Relaxed structures from a DFT study of an adlayer of atomic F on Al/Cu-terminated η2-CuAl(001) (axes b < c < a)

They can include metastable forms and reference structures, such as a clean host or a free molecule. Learned potentials proposed many of the starting structures, and made any amorphous part.

A slab (Al60Cu55F16), relaxed in rev-vdW-DF2 with the first 80 atoms held:
131
Lattice="11.861 0 0 -5.7262 10.3872 0 0 0 27.5" pbc="T T F"
Al 3.222 1.439 6
Cu 5.719 1.651 6.026
Al -0.295 3.516 6
Cu 2.202 3.728 6.026
Al 8.048 5.594 6
Cu -1.315 5.806 6.026
Al 4.531 7.671 6
Cu 7.028 7.883 6.026
Al 1.013 9.749 6
Cu 3.511 9.961 6.026
Al 8.217 1.863 6.053
Al 4.699 3.94 6.053
Al 1.182 6.018 6.053
Al -2.335 8.095 6.053
Al 6.008 10.173 6.053
Cu 1.074 1.818 7.314
Cu 9.417 3.895 7.314
Cu 5.9 5.973 7.314
Cu 2.382 8.05 7.314
Cu -1.135 10.128 7.314
Cu 10.333 1.429 7.399
Cu 6.815 3.507 7.399
Cu 3.298 5.584 7.399
Cu -0.219 7.662 7.399
Cu -3.737 9.739 7.399
Al 5.745 1.694 8.638
Al 2.228 3.772 8.638
Al -1.29 5.849 8.638
Al 7.054 7.926 8.638
Al 3.536 10.004 8.638
Al 2.954 0.985 8.86
Al -0.563 3.063 8.86
Al 7.78 5.14 8.86
Al 4.263 7.217 8.86
Al 0.745 9.295 8.86
Al 0.163 0.276 9.083
Al 8.507 2.353 9.083
Al 4.989 4.431 9.083
Al 1.472 6.508 9.083
Al -2.046 8.586 9.083
Cu 7.436 0.541 10.321
Cu 3.919 2.618 10.321
Cu 0.401 4.696 10.321
Cu -3.116 6.773 10.321
Cu 5.227 8.851 10.321
Cu 4.834 0.152 10.406
Cu 1.317 2.229 10.406
Cu -2.201 4.307 10.406
Cu 6.143 6.384 10.406
Cu 2.625 8.462 10.406
Al 9.552 0.107 11.668
Cu 0.189 0.319 11.694
Al 2.686 0.531 11.72
Al 6.035 2.185 11.668
Cu 8.532 2.397 11.694
Al -0.832 2.608 11.72
Al 2.517 4.262 11.668
Cu 5.015 4.474 11.694
Al 7.512 4.686 11.72
Al -1 6.34 11.668
Cu 1.497 6.551 11.694
Al 3.995 6.763 11.72
Al -4.518 8.417 11.668
Cu -2.02 8.629 11.694
Al 0.477 8.841 11.72
Cu 7.404 0.486 12.982
Cu 3.886 2.564 12.982
Cu 0.369 4.641 12.982
Cu -3.148 6.718 12.982
Cu 5.195 8.796 12.982
Cu 4.802 0.097 13.067
Cu 1.284 2.175 13.067
Cu -2.233 4.252 13.067
Cu 6.111 6.33 13.067
Cu 2.593 8.407 13.067
Al 0.214 0.362 14.305
Al 8.557 2.44 14.305
Al 5.04 4.517 14.305
Al 1.523 6.595 14.305
Al -1.995 8.672 14.305
Al 3.533 10.11 14.53
Al 5.785 1.658 14.643
Al 7.756 5.1 14.602
Al -1.344 5.86 14.603
Al 0.761 9.273 14.642
Al 3.026 0.945 14.686
Al -0.588 3.127 14.694
Al 2.196 3.68 14.664
Al 4.218 7.268 14.689
Al 6.996 7.854 14.753
Cu 3.251 5.435 15.927
Cu -0.256 7.471 15.938
Cu 10.219 1.383 16.033
Cu 4.124 2.962 15.984
Cu 0.606 5.067 15.997
Cu 5.347 9.273 16.009
Cu 6.739 3.332 16.104
Cu -2.904 7.229 16.126
Cu -3.85 9.624 16.131
Cu 7.664 0.955 16.262
Cu 1.981 1.62 16.766
Cu 5.281 6.973 16.833
Cu 7.58 5.427 16.943
Cu 0.708 9.489 17.034
Cu -0.043 2.918 17.085
Al 8.99 3.107 17.382
Al 3.213 9.461 17.379
Al 2.207 3.897 17.723
Al 1.289 6.714 17.776
Al 3.485 0.074 17.975
Al 11.502 0.523 18.028
Al 5.202 3.997 18.023
Al -1.713 6.247 17.97
F -1.031 9.19 18.038
F 2.582 7.92 18.277
Al -3.839 8.157 18.31
F -1.958 4.498 18.374
F 4.737 1.194 18.535
F 5.434 5.643 18.493
Al 6.763 1.425 18.658
F 4.196 10.09 18.733
F 1.922 5.395 18.836
F 8.456 2.297 18.894
F 3.634 3.659 18.884
F -0.216 6.637 18.899
F 6.445 8.064 18.887
F 6.125 3.05 19.245
F -2.791 6.978 19.264
F -3.134 9.565 19.27
F 0.363 0.725 19.52
F 6.903 0.322 19.904

A slab (Al60Cu55F16), relaxed in rev-vdW-DF2 with the first 80 atoms held:
131
Lattice="11.861 0 0 -5.7262 10.3872 0 0 0 27.5" pbc="T T F"
Al 3.222 1.439 6
Cu 5.719 1.651 6.026
Al -0.295 3.516 6
Cu 2.202 3.728 6.026
Al 8.048 5.594 6
Cu -1.315 5.806 6.026
Al 4.531 7.671 6
Cu 7.028 7.883 6.026
Al 1.013 9.749 6
Cu 3.511 9.961 6.026
Al 8.217 1.863 6.053
Al 4.699 3.94 6.053
Al 1.182 6.018 6.053
Al -2.335 8.095 6.053
Al 6.008 10.173 6.053
Cu 1.074 1.818 7.314
Cu 9.417 3.895 7.314
Cu 5.9 5.973 7.314
Cu 2.382 8.05 7.314
Cu -1.135 10.128 7.314
Cu 10.333 1.429 7.399
Cu 6.815 3.507 7.399
Cu 3.298 5.584 7.399
Cu -0.219 7.662 7.399
Cu -3.737 9.739 7.399
Al 5.745 1.694 8.638
Al 2.228 3.772 8.638
Al -1.29 5.849 8.638
Al 7.054 7.926 8.638
Al 3.536 10.004 8.638
Al 2.954 0.985 8.86
Al -0.563 3.063 8.86
Al 7.78 5.14 8.86
Al 4.263 7.217 8.86
Al 0.745 9.295 8.86
Al 0.163 0.276 9.083
Al 8.507 2.353 9.083
Al 4.989 4.431 9.083
Al 1.472 6.508 9.083
Al -2.046 8.586 9.083
Cu 7.436 0.541 10.321
Cu 3.919 2.618 10.321
Cu 0.401 4.696 10.321
Cu -3.116 6.773 10.321
Cu 5.227 8.851 10.321
Cu 4.834 0.152 10.406
Cu 1.317 2.229 10.406
Cu -2.201 4.307 10.406
Cu 6.143 6.384 10.406
Cu 2.625 8.462 10.406
Al 9.552 0.107 11.668
Cu 0.189 0.319 11.694
Al 2.686 0.531 11.72
Al 6.035 2.185 11.668
Cu 8.532 2.397 11.694
Al -0.832 2.608 11.72
Al 2.517 4.262 11.668
Cu 5.015 4.474 11.694
Al 7.512 4.686 11.72
Al -1 6.34 11.668
Cu 1.497 6.551 11.694
Al 3.995 6.763 11.72
Al -4.518 8.417 11.668
Cu -2.02 8.629 11.694
Al 0.477 8.841 11.72
Cu 7.404 0.486 12.982
Cu 3.886 2.564 12.982
Cu 0.369 4.641 12.982
Cu -3.148 6.718 12.982
Cu 5.195 8.796 12.982
Cu 4.802 0.097 13.067
Cu 1.284 2.175 13.067
Cu -2.233 4.252 13.067
Cu 6.111 6.33 13.067
Cu 2.593 8.407 13.067
Al 0.214 0.362 14.305
Al 8.557 2.44 14.305
Al 5.04 4.517 14.305
Al 1.523 6.595 14.305
Al -1.995 8.672 14.305
Al -1.276 5.954 14.543
Al 3.578 10.06 14.487
Al 5.793 1.688 14.605
Al 2.974 0.93 14.684
Al -0.589 3.117 14.678
Al 2.205 3.709 14.665
Al 7.824 5.13 14.692
Al 4.232 7.217 14.702
Al 7.031 7.82 14.702
Al 0.764 9.303 14.671
Cu 5.392 9.209 15.905
Cu 7.746 0.869 15.998
Cu 10.229 1.367 15.985
Cu 4.154 2.898 16.017
Cu 0.58 5.06 16.028
Cu -3.906 9.582 16.038
Cu 6.736 3.361 16.064
Cu 3.241 5.374 16.087
Cu -2.882 7.232 16.146
Cu -0.288 7.559 16.123
Cu 2.153 1.766 16.827
Cu 7.454 5.434 17.039
Cu 4.761 7.042 17.025
Cu 0.021 2.901 17.06
Cu 0.877 9.405 17.068
Al -1.4 5.576 17.352
Al 1.927 7.056 17.416
Al 3.573 9.871 17.479
Al 8.624 2.72 17.585
Al 0.154 0.507 17.734
Al 4.764 1.419 17.865
Al 5.19 4.272 17.856
F -2.237 4.184 18.117
Al 1.891 4.244 18.06
F -1.742 10.249 18.218
F 6.287 0.707 18.258
Al -4.324 8.156 18.422
F 2.879 8.42 18.367
F 5.804 7.953 18.547
Al -1.19 8.36 18.527
F 10.436 0.067 18.741
F 1.673 5.971 18.828
F 7.715 6.421 18.776
F -1.172 6.472 18.866
F 5.039 2.8 18.98
F 4.921 5.462 19.015
F -4.653 9.933 18.973
F 8.477 2.075 19.119
F 2.481 3.5 19.438
F -2.778 8.367 19.366
F 0.025 8.717 19.626

A slab (Al60Cu55F16), relaxed in rev-vdW-DF2 with the first 80 atoms held:
131
Lattice="11.861 0 0 -5.7262 10.3872 0 0 0 27.5" pbc="T T F"
Al 3.222 1.439 6
Cu 5.719 1.651 6.026
Al -0.295 3.516 6
Cu 2.202 3.728 6.026
Al 8.048 5.594 6
Cu -1.315 5.806 6.026
Al 4.531 7.671 6
Cu 7.028 7.883 6.026
Al 1.013 9.749 6
Cu 3.511 9.961 6.026
Al 8.217 1.863 6.053
Al 4.699 3.94 6.053
Al 1.182 6.018 6.053
Al -2.335 8.095 6.053
Al 6.008 10.173 6.053
Cu 1.074 1.818 7.314
Cu 9.417 3.895 7.314
Cu 5.9 5.973 7.314
Cu 2.382 8.05 7.314
Cu -1.135 10.128 7.314
Cu 10.333 1.429 7.399
Cu 6.815 3.507 7.399
Cu 3.298 5.584 7.399
Cu -0.219 7.662 7.399
Cu -3.737 9.739 7.399
Al 5.745 1.694 8.638
Al 2.228 3.772 8.638
Al -1.29 5.849 8.638
Al 7.054 7.926 8.638
Al 3.536 10.004 8.638
Al 2.954 0.985 8.86
Al -0.563 3.063 8.86
Al 7.78 5.14 8.86
Al 4.263 7.217 8.86
Al 0.745 9.295 8.86
Al 0.163 0.276 9.083
Al 8.507 2.353 9.083
Al 4.989 4.431 9.083
Al 1.472 6.508 9.083
Al -2.046 8.586 9.083
Cu 7.436 0.541 10.321
Cu 3.919 2.618 10.321
Cu 0.401 4.696 10.321
Cu -3.116 6.773 10.321
Cu 5.227 8.851 10.321
Cu 4.834 0.152 10.406
Cu 1.317 2.229 10.406
Cu -2.201 4.307 10.406
Cu 6.143 6.384 10.406
Cu 2.625 8.462 10.406
Al 9.552 0.107 11.668
Cu 0.189 0.319 11.694
Al 2.686 0.531 11.72
Al 6.035 2.185 11.668
Cu 8.532 2.397 11.694
Al -0.832 2.608 11.72
Al 2.517 4.262 11.668
Cu 5.015 4.474 11.694
Al 7.512 4.686 11.72
Al -1 6.34 11.668
Cu 1.497 6.551 11.694
Al 3.995 6.763 11.72
Al -4.518 8.417 11.668
Cu -2.02 8.629 11.694
Al 0.477 8.841 11.72
Cu 7.404 0.486 12.982
Cu 3.886 2.564 12.982
Cu 0.369 4.641 12.982
Cu -3.148 6.718 12.982
Cu 5.195 8.796 12.982
Cu 4.802 0.097 13.067
Cu 1.284 2.175 13.067
Cu -2.233 4.252 13.067
Cu 6.111 6.33 13.067
Cu 2.593 8.407 13.067
Al 0.214 0.362 14.305
Al 8.557 2.44 14.305
Al 5.04 4.517 14.305
Al 1.523 6.595 14.305
Al -1.995 8.672 14.305
Al 5.808 1.747 14.495
Al 7.099 8.018 14.503
Al 3.554 9.979 14.617
Al -0.551 3.087 14.698
Al 2.197 3.741 14.651
Al 7.713 5.196 14.676
Al 4.283 7.167 14.677
Al 0.758 9.308 14.685
Al 3.067 0.991 14.802
Al -1.44 5.66 14.969
Cu 4.202 2.935 15.918
Cu 10.256 1.316 15.997
Cu 6.784 3.399 16.009
Cu -0.364 7.563 16.035
Cu 5.493 9.195 16.046
Cu 7.673 0.897 16.087
Cu 0.732 5.195 16.085
Cu 3.265 5.35 16.076
Cu -3.864 9.67 16.076
Cu 0.989 1.698 16.205
Cu -3.058 7.206 16.156
Cu -1.014 3.738 17.01
Cu 8.504 5.033 17.038
Cu 3.968 7.525 17.011
Cu 0.902 9.367 17.09
Al 6.538 7.019 17.299
Al 5.682 1.51 17.398
Al -1.85 9.172 17.371
Al 8.71 2.69 17.518
F 2.133 2.485 17.817
Al 4.824 4.249 17.913
Al 9.688 0.139 18.024
F 4.514 0.324 18.157
Al 1.822 4.173 18.218
Al 0.487 6.986 18.263
F 5.83 5.639 18.432
Al -4.77 9.9 18.355
F 3.321 8.993 18.482
F 5.542 2.746 18.773
F 6.739 8.128 18.762
F 0.276 3.795 18.897
Al -2.593 6.468 18.859
F -2.249 8.29 18.914
F 11.212 0.096 18.984
F 8.884 1.485 18.974
F 1.71 5.917 18.961
F 3.468 4.225 19.095
F 0.781 8.443 19.126
F -0.853 6.241 19.21
F 1.95 0.085 19.56
F 8.429 6.147 20.256
